Calculated properties

- model SiOCH: methylated a-SiO2, 2.8 Si-CH3 nm⁻², 1.4 OH nm⁻², reaction OH* + EtOH → OEt* + H2O (EtOH = ethanol), surface cell area 1.45 nm²: optB88-vdW//r2SCAN+rVV10 (remark: not checked against measurements; one patch of a glass that a learned potential made; the slab may have a lower form) reaction energy (from the separated reactants to the adsorbed products) -0.61 eV, reaction energy (from the separated reactants to the separated products) -0.26 eV, desorption energy of the gaseous product 0.35 eV
- protonation of adsorbed acac by NH3* to form Hacac* and NH2* on Rh(111), Hacac: acetylacetone (enol), acac: acetylacetonate: optB88-vdW//rev-vdW-DF2 (remark: not checked against measurements) reaction energy (each species adsorbed separately) 0.29 eV
- Ru(0001) with its terrace covered by 1.0 Cl per nm², etch step *RuOCl2 + *Cl → RuOCl3(g) (the Ru is an adatom, and takes Cl from the terrace), 1.01 nm² supercell: r2SCAN+rVV10 (remark: not checked against measurements; the open-shell product is less sure) reaction energy (to the separated products) 6.52 eV, desorption energy of the gaseous product (from its lowest adsorbed form found) 6.34 eV
- SiF2(CH3)2* dissociation to SiF(CH3)2* + F* at the (110) surface of molybdenum: r2SCAN+rVV10//rev-vdW-DF2 (remark: not checked against measurements) reaction energy (each species adsorbed separately) -0.69 eV
- surface decomposition of CH3C(CH3)NH* to CH3C(CH3)N* + H* on the Si termination of Mo3Si(110): optB88-vdW//rev-vdW-DF2 (remark: not checked against measurements) reaction energy (each species adsorbed separately) 0.03 eV
- reaction Al(CH3CH(CH2)CH3)(CH3CH(CH3)O)* → Al(CH3CH(CH2)CH3)* + CH3CH(CH3)O* on Al-terminated γ-TiAl(110): r2SCAN+rVV10//rev-vdW-DF2 (remark: this method puts whole depositions too far uphill; the slab's lower magnetic state isn't used) reaction energy (each species adsorbed separately) 0.23 eV
- SiH3OC(CH3)(CHC(CH3)(O))* → SiH2OC(CH3)(CHC(CH3)(O))* + H* on the Ru/Si-terminated (110) surface of CsCl-type RuSi: rev-vdW-DF2 (remark: not checked against measurements; a lower, chelated state may have been missed) reaction energy (each species adsorbed separately) -0.12 eV
- W(CH)* → W* + CH* on the W(110) surface: rev-vdW-DF2 (remark: this method puts whole depositions too far uphill) reaction energy (each species adsorbed separately) -0.35 eV
- clean C54-TiSi2(001), reaction Ru(tmm)(CO)3 → Ru(tmm)(CO)2* + CO* (Ru(tmm)(CO)3 = tricarbonyl(trimethylenemethane)ruthenium) at a full inhibitor layer of butanethiol (bound by BuSH → C4H9S* + H*; 5.1 per nm²), less one molecule per cell,, surface cell area 1.57 nm²: optB88-vdW//r2SCAN+rVV10 (remark: not checked against measurements; the slab has a lower form) reaction energy (from the separated reactants to the adsorbed products) 0.21 eV
- the reaction Hf(N(CH3)2)2(NH3)* → Hf(N(CH3)2)(NH3)* + N(CH3)2* on Hf/N-terminated HfN(100): r2SCAN+rVV10//rev-vdW-DF2 (remark: this method puts whole depositions too far uphill; the program warned about an electronic state) reaction energy (each species adsorbed separately) 1.18 eV
- the reaction BH* → B* + H* on Ir(211): rev-vdW-DF2 (remark: not checked against measurements) reaction energy (each species adsorbed separately) -0.45 eV
- breakup of adsorbed SiI2N(C(CH3)(NCH(CH3)2))(CH(CH3)2) into surface-bound iPr-amd and SiI2 fragments on the Ni-terminated δ-Ni2Si(100) slab (bulk axes b < a < c), iPr-amd: N,N'-diisopropylacetamidinate: rev-vdW-DF2 (remark: not checked against measurements; a bond is so stretched that an adsorbate may be little more than its pieces) reaction energy (each species adsorbed separately) -0.85 eV
- the reaction C2H5* → C2H4* + H* on Si-terminated NiSi2(111): rev-vdW-DF2 (remark: not checked against measurements) reaction energy (each species adsorbed separately) 0.57 eV
- bare amorphous HfO2, reaction [C2H6N]* + MoO2Cl2 → Cl* + [C2H6N]MoO2Cl at a full inhibitor layer of (dimethylamino)trimethylsilane (bound by SiMe3(NMe2) → SiC3H9* + C2H6N*; 0.8 per nm²), 1.19 nm² cell: rev-vdW-DF2//r2SCAN+rVV10 (remark: not checked against measurements; one patch of a glass that a learned potential made) reaction energy (from the separated reactants to the separated products) -0.79 eV
- hydroxylated m-ZrO2(-111) with 4.5 bridging OH/nm², reaction MoCl5 → MoCl4* + Cl*, surface cell area 1.33 nm²: ωB97M-V//r2SCAN+rVV10 (remark: not checked against measurements; other bonds change too) reaction energy (from the separated reactants to the adsorbed products) -4.02 eV
- otherwise adsorbate-free Si(001)-(2×1) slab containing rebonded SB steps, reaction CH3* + H* → CH4(g) (recombinative desorption) at the two atoms of the upper terrace's last dimer (Si-CH3 and Ge-H), 4.73 nm² supercell: rev-vdW-DF2//r2SCAN+rVV10 (remark: not checked against measurements; a structure isn't fully relaxed; other bonds change too; the steps were kept buckled, though a level form with spins is lower in some methods) reaction energy (to the separated products) 1.05 eV